First-principles data

At the r²SCAN level, rhombohedral RuIr2NiAl4 intermetallic [R-3m, rhombohedral] shows an electronic density of states near the Fermi level (within about 0.2 eV) of 0.440 states/eV per atom. According to GGA-PBE, the (100) facet of tetragonal strontium tin nitride SrSnN2 [P4/nmm, tetragonal] (4.0 Å slab) has a calculated Eg (direct) of 0.654 eV. At the GGA-PBE level, monoclinic ordered NiSi0.75Ge0.25 [Pm, monoclinic] shows an electronic density of states near the Fermi level (within about 0.4 eV) of 0.299 states/eV per atom and an energy of mixing ΔE_mix (reference states: NiGe and NiSi, both in space group Pnma) of 8.746 meV per atom. At the AM05 level, monoclinic Ni3Al4 intermetallic [C2/m, monoclinic] shows an electronic density of states near the Fermi level (within about 0.2 eV) of 0.495 states/eV per atom. According to GGA-PBE, a (001) film of NiGe (about 9 Å thick) has a work function φ of 4.5 eV. According to PET-OMAD-S (machine-learned potential), Sn substituting for Al (next to 8 Al, 3 Mo and 1 Ti) in TiMoAl6 [C2/m] (1 in 18) has a substitutional energy of 0.9 eV. At the PET-OMAD-S (machine-learned potential) level, monoclinic ordered PtS0.5Te0.5 [P21/m, monoclinic] (remark: without LO-TO splitting) shows an ω_max(Γ) of 331 cm⁻¹. At the optB86b-vdW level, a two-dimensional crystal of trigonal ordered In0.5Ga0.5Se [P3m1, trigonal] (2L) (remark: doubtful) shows an ionisation energy of 5.9 eV. According to HSE06@PBE, monoclinic GeSi5 [Cm, monoclinic] has a calculated largest gap near EF of 0.909 eV and a calculated E_gap (HOMO-LUMO) of 0.909 eV. According to LDA, a two-dimensional crystal of trigonal zirconium(IV) telluride [P-3m1, trigonal] (1L) has an electronic density of states near the Fermi level (within about 0.2 eV) of 0.342 states/eV per atom. At the WC level, triclinic ordered Al0.125In0.125Ga0.75N [P1, triclinic] shows a calculated energy gap of 1.7 eV. According to r²SCAN, trigonal ordered La5Sn3I0.5Cl0.5 [P-31m, trigonal] has a V/N of 32 Å³/atom. At the rSCAN level, the (100) facet of θ-aluminum(III) oxide [C2/m, monoclinic] (11.5 Å slab) shows a conduction band minimum below the vacuum level of 2.2 eV. Experiment gives Al2O3 (phase not stated) an electron affinity of 1.35 eV. According to PBEsol+D3, a neutral As-on-In antisite (next to 1 As and 3 Sb) in In3Ga2As3Sb2 [Cm] (30-atom cell) (remark: doubtful) has a total spin moment per cell of 0.216 Bohr magnetons and a largest atomic spin magnetic moment of 0.030 Bohr magnetons. According to GGA-PBEsol, the (100) facet of tetragonal Hg3SeTe2 [I-4m2, tetragonal] (9.0 Å slab) has a conduction band minimum below the vacuum level of 4.5 eV. At the PET-OMat-S (machine-learned potential) level, Bi(Mn) (next to 1 Mg, 1 Mn and 6 Te) in trigonal magnesium manganese telluride MgMn2Te3 [P-3m1, trigonal] (sublattice concentration 1/12) shows a substitutional energy of 0.6 eV. At the r²SCAN level, a (001) thin film of W2Mo intermetallic (thickness ≈ 14 Å, Ta substituted for the outermost W) shows an electronic density of states near the Fermi level (within about 0.2 eV) of 0.824 states/eV per atom. At the r²SCAN level, orthorhombic zirconium tin oxide ZrSnO4 [Pmma, orthorhombic] shows an electron band mass of 0.87 m_0. According to GGA-PBE, the (11-20) facet of rhombohedral distrontium nitride [R-3m, rhombohedral] (5.8 Å slab) has a calculated energy gap of 0.0 eV. According to r²SCAN, C(i)^0 in stannite-type copper iron tin selenide (32-atom simulation cell, with respect to the elemental phases) has an E_f of 3.6 eV. At the r2SCAN+rVV10 level, Vac(As)^0 in trigonal Ge2As2Te5 [P-3m1, trigonal] (36-atom simulation cell, with respect to the elemental phases) (remark: doubtful: it includes the strain energy of another functional's geometry) shows an E_f of 0.5 eV. At the GGA-PBE level, monoclinic ordered CuIn0.5Al0.5O2 [C2/m, monoclinic] shows a calculated energy gap of 0.8 eV. According to GGA-PBEsol, In(Sc)^0 (site 2 of 3) in monoclinic scandium indium nitride Sc5InN6 [P2/m, monoclinic] (calculated in a cell of 24 atoms) has a mean outward NN displacement Δr around the defect of 0.057 Å and a largest displacement of a host atom of 0.069 Å. At the HSE06@PBE level, the (0001) facet of hexagonal tripotassium antimonide (21.4 Å slab) shows an ionisation energy of 2.7 eV. Experimentally, K3Sb (phase not stated) has an ionisation energy of 2.6 eV (film, effective photoemission threshold of photocathode). At the PBE0@PBE level, 10H-plumbous iodide [P3m1, trigonal] shows a calculated Eg (direct) of 3.537 eV. In the lab, PbI2 (hexagonal, P-3m1) shows a band gap of 2.3 eV (300 K, direct). At the GGA-PBE level, the (11-20) facet of rhombohedral nickel tin antimonide NiSnSb2 [R3m, rhombohedral] (8.3 Å slab) shows an electronic density of states near the Fermi level (within about 0.2 eV) of 0.507 states/eV per atom. According to optB88-vdW, rhombohedral ordered Mg0.4Zn0.6S0.6Se0.4 [R3m, rhombohedral] has an electron band mass of 0.17 m_0. At the GGA-PBEsol level, H(i)^0 in rocksalt tantalum(IV) carbide (supercell of 32 atoms, under tantalum-rich conditions) (remark: doubtful: it includes the strain energy of another functional's geometry) shows an E_f of 1.7 eV. At the PBE0@PBE level, the (10-10) facet of 6H-zinc monosulfide [P63mc, hexagonal] (4.4 Å slab) shows an ionisation energy of 6.1 eV. Experimentally, ZnS (phase not stated) has an ionisation energy of 7.5 eV. At the LDA level, monoclinic ordered Al0.75Ga0.25Te0.375Se0.625 [Pm, monoclinic] (remark: doubtful) shows an electron band mass of 0.22 m_0. According to rev-vdW-DF2, trigonal iron trichloride [P312, trigonal] has a total magnetic moment per atom of 1.2 μB/atom. At the MACE-MPA-0 (machine-learned potential) level, Vac(Mo)^0 in rhombohedral tantalum tungsten molybdenum nitride TaWMoN3 [R3, rhombohedral] (24-atom simulation cell, with respect to the elemental phases) shows an E_f of 0.2 eV.